Computed values

interfacial B in the Ir(111)/bcc-Ta(110) coincidence-lattice supercell, A = 0.77 nm² per solute, coincidence lattice of 6:5 surface meshes, azimuthal rotation 19.5°, Ta strained by 0.8% and -1.3% by GGA-PBEsol (remark: not checked against measurements; an idealized interface, with no sites tried inside the Ta) → E_seg at the most stable segregation site, relative to an interstitial site in bulk Ir (negative if bound) -0.75 eV